DFT results

- cubic rubidium nickel fluoride(210) surface (#221), outermost layer 0.5 F (out of RbF), subsurface NiF1.5 (out of NiF2) and RbF, from the bulk band edges: r²SCAN+U ionization energy 7.82 eV
- CuPt-ordered Ga2AsP (R3m), Mg on Ga's site, site 3a at 0 0 0.5: DD-RSH-CAM transition level above valence band (0/-1) 0.04 eV, transition level below conduction band (0/-1) 1.88 eV
- Ruddlesden-Popper strontium orthostannate (#139), Al replacing Sn (Al_Sn): r²SCAN with HSE06 band edges (remark: further charges may be stable) emission width at 300 K (electron capture at charge 0) 0.69 eV
- orthorhombic Al3NO3(110) surface (#62), outermost layer a half layer of Al, subsurface Al2O3N and Al: DFT (r2SCAN) empty surface states below conduction bottom 0.91 eV, tensile surface stress averaged over directions 3.7 N/m
- euclase (AlBeHO5Si), (001) facet, outermost layer H, subsurface a half layer of O, BeO (out of BeSiO2), a half layer of Al, SiO (out of BeSiO2), a half layer of O, O and H, from the bulk band edges: hybrid DFT (HSE06) electron affinity 0.26 eV
- CdxZn1−xGeP2 (x = 0.5) (#122), disordered solid solution: DFT (r2SCAN) mean nearest neighbour distances (Cd–P) 2.53 Å, mean nearest neighbour distances (Zn–P) 2.39 Å
- monoclinic Er3NdS6 (#11), N replacing S (N_S), 2e Wyckoff site, (x, y, z) = (0.39, 0.25, 0.56): r²SCAN with HSE06 band edges (remark: further charges may be stable) unpaired electrons (charge 0) 1, unpaired electrons (charge -1) 0.00
- orthorhombic ordered Mg0.75Hg0.25S (#31), S self-interstitial (S_i): r²SCAN with HSE06 band edges (remark: further charges may be stable) transition level above valence band (+4/+2) 0.04 eV, transition level below conduction band (+4/+2) 3.19 eV, transition level above valence band (+2/0) 0.83 eV, transition level below conduction band (+2/0) 2.39 eV, transition level above valence band (0/-2) 2.82 eV, transition level below conduction band (0/-2) 0.40 eV